Computed values

gaseous IO, name: iodine monoxide / ωB97M-V//ωB97X-D3(BJ) / adiabatic ionization potential: 9.79 eV
gaseous LaCl2Br, name: bromodichlorolanthanum / ωB97M-V//ωB97X-D3(BJ) (remark: not checked against measurements) / adiabatic ionization potential: 9.74 eV / VEA: 1.32 eV / EA (adiabatic): 1.41 eV / vertical electron detachment energy of the anion: 1.54 eV
gaseous PF3, name: phosphorus trifluoride / ωB97M-V//ωB97X-D3(BJ) (remark: not checked against measurements) / adiabatic ionization potential: 11.40 eV
gaseous AlF2(PMe3), name: difluoro(trimethylphosphine)aluminium / ωB97M-V//ωB97X-D3(BJ) (remark: not checked against measurements) / adiabatic ionization potential: 5.49 eV
gaseous GeH3(SiMe3), name: (trimethylsilyl)germane / r²SCAN-D4//ωB97X-D3(BJ) (remark: not checked against measurements) / adiabatic ionization potential: 8.29 eV
gaseous N2H, name: diazenyl radical / B2GP-PLYP-D3(BJ)//ωB97X-D3(BJ) (remark: the neutral has a lower form) / adiabatic ionization potential: 8.22 eV
gaseous CoF4, name: cobalt tetrafluoride / r²SCAN-D4//ωB97X-D3(BJ) (remark: not checked against measurements; the double hybrid and the other functionals disagree; a ground state's spin is unsure) / adiabatic ionization potential: 14.09 eV
gaseous GeBrI3, name: bromotriiodogermane / ωB97M-V//ωB97X-D3(BJ) (remark: not checked against measurements) / adiabatic ionisation energy to the rearranged cation: 9.27 eV / EA (adiabatic): 2.60 eV
gaseous AlHBr2, name: dibromohydridoaluminium / r²SCAN-D4//ωB97X-D3(BJ) / adiabatic ionization potential: 10.14 eV
gaseous H2Se, name: hydrogen selenide / PBE0-D3(BJ)//ωB97X-D3(BJ) (remark: not checked against measurements) / adiabatic ionization potential: 9.73 eV
gaseous MoCl4(NEt2), name: tetrachloro(diethylamido)molybdenum / r²SCAN-D4//ωB97X-D3(BJ) (remark: not checked against measurements; the ion is at best metastable) / adiabatic ionization potential: 7.85 eV
gaseous NHCl, name: chlorohydridonitrogen / B2GP-PLYP-D3(BJ)//ωB97X-D3(BJ) (remark: not checked against measurements; a ground state's spin is unsure) / adiabatic ionization potential: 10.42 eV
gaseous Ru(EtCp)2, name: bis(ethylcyclopentadienyl)ruthenium / B2GP-PLYP-D3(BJ)//ωB97X-D3(BJ) (remark: not checked against measurements) / adiabatic ionization potential: 7.01 eV
gaseous CF3OCHF2, name: difluoromethyl trifluoromethyl ether / CCSD(T)//ωB97X-D3(BJ) (remark: the ion is at best metastable) / adiabatic ionization potential: 12.79 eV
gaseous SiI3, name: triiodosilyl radical / ωB97M-V//ωB97X-D3(BJ) / adiabatic ionization potential: 7.22 eV
gaseous WCp, name: (cyclopentadienyl)tungsten / B2GP-PLYP-D3(BJ)//ωB97X-D3(BJ) (remark: not checked against measurements; a ground state's spin is unsure; a structure keeps a stray imaginary mode; the ion may have a lower form) / adiabatic ionization potential: 6.30 eV